DFT results

[HSE06] c-BN, Mg-for-B substitution, charge +1, spin 1, about C3v symmetry, nucleus: B with 4 N at 1.55 to 1.57 Å, 2.76 Å from the atom with the most spin, mean of 6 alike (remark: probably depends on the cell's size): nuclear quadrupole coupling constant of ¹¹B = -0.12 MHz, atomic spin population (Voronoi partitioning) = -0.003 electrons, l = 0 projected spin population in the atom's PAW sphere = -0.001 electrons, atomic p spin population ρp (PAW sphere) = -0.002 electrons